Calculated properties

HISS run on cubic MgCa3N (Pm-3m), carbon-for-nitrogen substitution (CN), 1 of 7 replaced finished: density of states within about 0.4 eV of the Fermi level = 0.498 states/eV per atom
vdW-DF-cx run on rhombohedral TaS2 (R-3m), ruthenium-for-tantalum substitution (RuTa), dopant: Ru, 25% finished: density of states within about 0.4 eV of the Fermi level = 0.616 states/eV per atom, spin polarisation near the Fermi level = -4.26 %, net spin moment of the cell = 1.27 μB, largest spin moment on one atom = 0.895 μB